[r2SCAN+rVV10] Ge2SnCl4F4 (C2/m): mean distance from F to its nearest neighbour = 1.932 Å, mean distance from Cl to its nearest neighbour = 2.413 Å
[DFT-PBEsol] Ca2RhIr3Sn4 (P-4m2), neutral V(Ir) (4-fold site), simulation box of 30 atoms: density of states within about 0.4 eV of the Fermi level = 0.517 states/eV per atom
[HISS] VMo3(110) surface (Fm-3m), slab thickness = 4.4 Å: density of states within about 0.2 eV of the Fermi level = 0.902 states/eV per atom
[rev-vdW-DF2] TaPtSe2Te2 (Pm), isolated sheet, 1 monolayer (remark: doubtful: the average over energy may be far from the value at the Fermi level itself, and can even change the other way): density of states within about 0.2 eV of the Fermi level = 0.587 states/eV per atom